DFT results

Compound & Space group & Method & (s11 + s12) at T = 0 K [1/TPa] & S13 at 0 K [1/TPa] & S33 at 0 K [1/TPa] \\
\hline
BiSr2 & No. 139 & r2SCAN+rVV10 & 17.7 & -3.19 & 14.2 \\